{"formula": "GaAs (gallium arsenide)", "case": "Si_Ga–H_i center, charge 0, atom: As with 3 Ga at 2.46 Å and 1 Si at 2.80 Å, 2.8 Å from the defect", "xc": "r²SCAN ΔSCF", "remark": "such values missed their lab check; one k-point can split like atoms by about 0.3 eV", "As 3d BE shift vs. pristine crystal [eV]": -0.29, "initial-state component of the arsenic 3d XPS chemical shift, referenced to the defect-free host [eV]": -0.19, "core-hole screening component of the arsenic 3d XPS chemical shift vs. the defect-free crystal [eV]": -0.10}
{"formula": "Al2O3 on arsenic-terminated (001) In0.5Ga0.5As", "case": "As atom (bonded to 2 Ga at 2.48 Å and 2 In at 2.63 to 2.70 Å; 3.6 Å from the defect's centre; 4.0 Å into the In0.5Ga0.5As from the interface) at O on As's site with added H (charge 0; 4.4 Å into the In0.5Ga0.5As from the interface) in a stack", "xc": "r²SCAN ΔSCF on HSE06 geometries", "remark": "atoms' shifts narrowly missed their lab check; one small model of the interface; the alloy is an ordered stand-in", "As 3d binding energy shift with respect to the same atom without the defect [eV]": 0.02}
{"formula": "CuAu-type InGaAs2", "case": "O_As defect, In and Ga in alternate (001) planes (the real alloy is mostly random), charge +1, atom: As with 2 Ga at 2.41 to 2.49 Å and 2 In at 2.64 to 2.66 Å, 4.6 Å from the defect", "xc": "PBEsol ΔSCF on r²SCAN geometries", "remark": "such values missed their lab check; one k-point can split like atoms by about 0.3 eV", "As 3d BE shift vs. pristine crystal [eV]": 0.33}
{"formula": "Si", "case": "As_Si–F_i center, charge 0, atom: As with 4 Si at 2.41 to 2.63 Å, part of the defect", "xc": "PBEsol ΔSCF on r²SCAN geometries", "remark": "such values missed their lab check; one k-point can split like atoms by about 0.3 eV", "ΔE_B(As 3d) relative to As_Si (q = +1) [eV]": -0.67}
{"formula": "ZnO (zinc oxide)", "case": "As_O defect, charge -1, atom: As with 4 Zn at 2.28 to 2.29 Å, part of the defect", "xc": "r²SCAN ΔSCF", "remark": "such values missed their lab check", "ΔE_B(As 3d) relative to As_Zn (q = +3) [eV]": -7.70, "As 3d initial-state CLS vs. As_Zn (q = +3) [eV]": -7.29, "As 3d XPS shift due to final-state effects (referenced to arsenic substituting for zinc in the +3 charge state) [eV]": -0.41}
{"formula": "beta-Si3N4", "sg": "P6_3/m", "case": "As_N defect, charge 0, on the N site with 3 Si at 1.73 to 1.74 Å, atom: As with 3 Si at 2.16 to 2.19 Å and 2 N at 2.78 to 2.79 Å, part of the defect", "xc": "r²SCAN ΔSCF", "remark": "such values missed their lab check", "ΔE_B(As 3d) relative to As_Si (q = +1) [eV]": -5.11, "As 3d initial-state CLS vs. As_Si (q = +1) [eV]": -5.26, "As 3d XPS shift due to final-state effects (referenced to arsenic substituting for silicon in the +1 charge state) [eV]": 0.15}
{"formula": "alpha-Al2O3", "case": "As_Al defect, charge -2, atom: As with 3 O at 2.00 Å, part of the defect", "xc": "r²SCAN ΔSCF", "remark": "such values missed their lab check", "ΔE_B(As 3d) relative to As_Al (q = +2) [eV]": -6.33, "As 3d initial-state CLS vs. As_Al (q = +2) [eV]": -6.83, "As 3d XPS shift due to final-state effects (referenced to arsenic substituting for aluminum in the +2 charge state) [eV]": 0.50}
{"formula": "cubic BAs", "case": "Ti_B defect, charge +1, atom: As with 4 B at 2.07 to 2.10 Å and 1 Ti at 3.19 Å, 3.2 Å from the defect", "xc": "PBEsol ΔSCF on r²SCAN geometries", "remark": "such values missed their lab check", "As 3d BE shift vs. pristine crystal [eV]": 0.53}
{"formula": "Ge", "case": "As_Ge–B_Ge center, at the measured lattice, charge 0, atom: As with 1 B at 2.18 Å and 3 Ge at 2.52 Å, part of the defect", "xc": "r²SCAN ΔSCF", "remark": "such values missed their lab check; one k-point can split like atoms by about 0.3 eV", "ΔE_B(As 3d) relative to As_Ge (q = +1) [eV]": -0.21, "As 3d initial-state CLS vs. As_Ge (q = +1) [eV]": -0.22, "As 3d XPS shift due to final-state effects (referenced to arsenic substituting for germanium in the +1 charge state) [eV]": 0.01}
{"formula": "coherently strained In0.5Ga0.5P on GaAs(001)", "case": "As atom (bonded to 4 Ga at 2.45 to 2.46 Å; 7.7 Å into the GaAs from the interface) in a stack", "xc": "HSE06 ΔSCF", "remark": "atoms' shifts narrowly missed their lab check; one small model of the interface; the alloy is an ordered stand-in", "As 3d core-electron binding energy shift (ΔCEBE), with the GaAs interior average set to zero [eV]": 0.00}
{"formula": "GaN (gallium nitride)", "case": "As_N–H_i center, charge +1, atom: As with 4 Ga at 2.27 to 2.28 Å, part of the defect", "xc": "HSE06 ΔSCF on r²SCAN geometries", "remark": "such values missed their lab check", "ΔE_B(As 3d) relative to As_Ga (q = +2) [eV]": -4.40}
{"formula": "AlAs (aluminum arsenide)", "case": "V_As defect, charge +3, atom: As with 4 Al at 2.39 to 2.51 Å, 4.1 Å from the defect", "xc": "HSE06 ΔSCF on r²SCAN geometries", "remark": "such values missed their lab check", "As 3d BE shift vs. pristine crystal [eV]": 1.02}
{"formula": "β-Ga2O3", "case": "As_Ga defect, charge 0, on the Ga site with 6 O at 1.94 to 2.07 Å, atom: As with 6 O at 1.91 to 2.38 Å, part of the defect", "xc": "HSE06 ΔSCF on r²SCAN geometries", "remark": "such values missed their lab check", "ΔE_B(As 3d) relative to As_Ga (q = +2) [eV]": -2.51}
{"formula": "HfO2 film on the GaAs(110) substrate", "case": "As atom (bonded to 3 Ga at 2.47 to 2.48 Å and 1 Hf at 3.28 Å; 0.7 Å into the GaAs from the interface) in a stack", "xc": "r²SCAN ΔSCF on HSE06 geometries", "remark": "atoms' shifts narrowly missed their lab check; one small model of the interface", "As 3d core-electron binding energy shift (ΔCEBE), with the GaAs interior average set to zero [eV]": -0.41}
{"formula": "low quartz (SiO2)", "case": "As_Si–V_O center, charge -1, atom: As with 3 O at 1.82 to 2.06 Å and 1 Si at 2.60 Å, part of the defect", "xc": "r²SCAN ΔSCF", "remark": "such values missed their lab check", "ΔE_B(As 3d) relative to As_Si (q = +1) [eV]": -5.20, "As 3d initial-state CLS vs. As_Si (q = +1) [eV]": -5.22, "As 3d XPS shift due to final-state effects (referenced to arsenic substituting for silicon in the +1 charge state) [eV]": 0.02}
{"formula": "diamond (C)", "case": "As_C–C_i center, charge -1, atom: As with 5 C at 1.79 to 1.99 Å, part of the defect", "xc": "PBEsol ΔSCF on r²SCAN geometries", "remark": "such values missed their lab check", "ΔE_B(As 3d) relative to As_C (q = +1) [eV]": -3.08}
{"formula": "HfO2 on indium-terminated (001) InAs", "case": "As atom (bonded to 4 In at 2.63 to 2.65 Å; 8.2 Å into the InAs from the interface) in a stack", "xc": "PBEsol ΔSCF on HSE06 geometries", "remark": "atoms' shifts narrowly missed their lab check; one small model of the interface", "As 3d core-electron binding energy shift (ΔCEBE), with the InAs interior average set to zero [eV]": 0.00, "initial-state As 3d CLS (vs. InAs interior average) [eV]": 0.00, "final-state screening component of the As 3d XPS shift from the mean line in the bulk-like region of the InAs [eV]": 0.00}
{"formula": "monoclinic HfO2", "sg": "P21/c", "case": "As on Hf's site, charge -1, atom: As with 3 O at 1.83 to 1.87 Å, part of the defect", "xc": "r²SCAN ΔSCF", "remark": "such values missed their lab check", "ΔE_B(As 3d) relative to As_Hf (q = +1) [eV]": -1.82, "As 3d initial-state CLS vs. As_Hf (q = +1) [eV]": -2.44, "As 3d XPS shift due to final-state effects (referenced to arsenic substituting for hafnium in the +1 charge state) [eV]": 0.62}
{"formula": "4H-SiC", "sg": "P63mc", "case": "As on Si's site next to O on C's site, 4H polytype, charge +1, on the C site with 4 Si at 1.88 to 1.90 Å and the Si site with 4 C at 1.88 to 1.89 Å, atom: As with 3 C at 1.95 to 1.97 Å, part of the defect", "xc": "PBEsol ΔSCF on r²SCAN geometries", "remark": "such values missed their lab check", "ΔE_B(As 3d) relative to As_Si (q = +1) [eV]": -1.49}
{"formula": "Al2O3 on Ga-terminated GaAs(001)", "case": "As atom (bonded to 4 Ga at 2.46 to 2.54 Å; 1.7 Å into the GaAs from the interface) in a stack", "xc": "r²SCAN ΔSCF on HSE06 geometries", "remark": "atoms' shifts narrowly missed their lab check; one small model of the interface", "As 3d core-electron binding energy shift (ΔCEBE), with the GaAs interior average set to zero [eV]": 0.05}